DFT results

Compound & Space group & Method & Remark & E_form [eV per atom] & experiment \\
\hline
SnCd3Se2Te2 & R3m & r2SCAN+rVV10 & - & -0.5 & - \\
yttrium palladium arsenide (YPdAs) & #186 & mBEEF & - & -1.3 & - \\
rubidium potassium gold arsenide (RbKAuAs) & #11 & MACE-MPA-0 (machine-learned potential) & - & -0.5 & - \\
Cd3N2 (cadmium nitride) & #12 & HSE & - & 0.7 & Cd3N2 (anti-Tl2O3 type, Ia-3): formation enthalpy = 162 kJ/mol \\
mercury tin chloride (HgSnCl6) & #148 & optB88-vdW & - & -0.9 & - \\
NiCuGe & Amm2 & GGA-PBEsol & - & -0.1 & - \\
Ca-Ag-Sn compound Ca2AgSn & #123 & HSE & doubtful: it includes the strain energy of another functional's geometry & -0.5 & - \\
Zr3Cu4Si2 & P-62m & HSE & - & -0.6 & - \\
CsKNa2Te2 & P-3m1 & r2SCAN-L & - & -1.2 & - \\
lanthanum aluminum telluride (LaAlTe2) & #6 & GGA-PBEsol & - & -1.1 & - \\
indium bismuth oxide (InBiO2) & #12 & GGA-PBEsol & - & -1.3 & - \\
titanium indium nitride (TiIn3N4) & #6 & GGA-PBEsol & - & -0.3 & - \\